DFT results

ordered SnGeSe1.75S1.25 in #1 by rev-vdW-DF2 (remark: doubtful: the cell and its end members may not have kept one structure) -> enthalpy of mixing ΔH_mix from the P21/c end members SnGeSe3 and SnGeS3 10.83 meV per atom